Zr4TiZn7 (P-1) by r²SCAN -> largest spin moment within a sphere 0.88 μB
AcCoSbO₆ (C2, No. 5) by r²SCAN+U -> largest spin moment within a sphere 0.97 μB
La₂Co₃NiP₄ (P4̄m2, No. 115) by r²SCAN -> largest spin moment within a sphere 1.34 μB
NaLi₂CeBi₂ (P3̄m1, No. 164) by r²SCAN+rVV10 -> largest spin moment within a sphere 1.08 μB
Cr₃Ni₃Rh₂ (Immm, No. 71) by r²SCAN -> largest spin moment within a sphere 2.67 μB
Ti4CrRu3 (P4/mmm) by r²SCAN -> largest spin moment within a sphere 1.99 μB
Ti5Mn4Pt (P4/mmm) by r²SCAN -> largest spin moment within a sphere 2.22 μB
La₃Sc₂Mg₃ (Immm, No. 71) by r²SCAN -> largest spin moment within a sphere 0.30 μB
Cs₄Sc₃PaSe₈ (R3̄m, No. 166) by r²SCAN+rVV10 -> largest spin moment within a sphere 1.03 μB
YNi₂PaO₆ (P2₁/c, No. 14) by r²SCAN+U -> largest spin moment within a sphere 1.65 μB, best other order less best altermagnet -8.3 meV per magnetic atom
Ba₈AlSn₂ (C2/m, No. 12) by r²SCAN -> largest spin moment within a sphere 0.28 μB
Ti₂VO₆ (P4₂/mnm, No. 136) by r²SCAN+U -> largest spin moment within a sphere 0.81 μB, best other order less best altermagnet -2.5 meV per magnetic atom